First-principles data

| Formula | Symmetry | Method | net spin moment [μB per atom] |
|---|---|---|---|
| WP (tungsten phosphide) | I4$_{1}$md | r²SCAN | 0.00 |
| Zr$_{3}$KO$_{2}$N$_{2}$ | P6$_{3}$/mmc | r²SCAN | 0.00 |
| SnNiP$_{2}$S$_{6}$ | R3 | r²SCAN+rVV10 | 0.00 |
| KNaLa2V2O8 | P4/nmm | r²SCAN | 0.00 |
| WAl$_{2}$O$_{6}$ | P$\bar{3}$1m | r²SCAN | 0.00 |
| ZnPtW | F$\bar{4}$3m | r²SCAN | 0.00 |
| Al$_{3}$Fe$_{5}$ | Im$\bar{3}$m | r²SCAN | 1.50 |
| Ga$_{2}$ZnPbCaGeO$_{8}$ | Pc | r²SCAN | 0.00 |